First-principles data

## 2H-ZnS, interstitial O
the study of a defect (r2SCAN, against HSE06's band edges) results
ΔHf of the defect at EF = E_VBM + Eg/2 in its most favorable growth limit: 2.07 eV
interstitial formation energy at mid-gap (elemental reference): 0.21 eV

## Bi7Si8BO28 (C2)
r2SCANh results
computed minimum direct energy gap: 3.72 eV
computed Eg^SOC: 3.23 eV
density: 6.09 g cm⁻³
decomposition energy ΔEd (compound minus competing phases): 128 meV per atom

## (104) TiScGe₄ surface (Amm2)
r2SCAN+rVV10 results
surface energy: 1.46 J/m²

## GaCdAgTe₃ (C222₁)
HSE06 results
computed minimum direct energy gap: 1.29 eV
computed Eg^SOC: 1.04 eV

## CaAl2C2 (P-3m1)
HSE06 results
computed band gap: 1.59 eV

## Ga₁₂HfY₃ (P4/mmm)
r²SCAN results
computed band gap: 0.00 eV

## CeRuAsN (P4/nmm), (001) surface
r2SCAN+rVV10 results
surface energy: 1.27 J/m²

## (001) monoclinic Sr₂SiO₄ surface, atoms: as cut
r2SCAN+rVV10 results
ionisation energy I at the semilocal level: 4.10 eV
electron affinity χ from a semilocal functional: -1.32 eV